Simulation summary

According to r2SCAN, BaAgPO4 in I-4, No. 82 has a heat of formation of -2.29 eV/atom.
At the r2SCAN level, TaTiMn4 in F-43m, No. 216 (remark: doubtful) shows a heat of formation of -0.07 eV/atom.
According to BLYP, ordered Sn0.9Si0.1 in R3m, No. 160 (remark: doubtful: it includes the strain energy of another functional's geometry) has a heat of formation of 0.11 eV/atom.
According to PBEsol, HfFe5 in Cmmm, No. 65 has a heat of formation of -0.05 eV/atom.
At the HSE06 level, Ca3W2P6 in I4/mmm, No. 139 shows a heat of formation of -0.51 eV/atom.
At the PBEsol level, LiScIrP in F-43m shows a heat of formation of -0.80 eV/atom.
At the r2SCAN level, Hg3MgZn3Se7 in P1, No. 1 shows a heat of formation of -0.67 eV/atom.
At the LDA level, Zr2C (dizirconium carbide) in P-3m1, No. 164 (remark: doubtful: it includes the strain energy of another functional's geometry) shows a heat of formation of -0.62 eV/atom.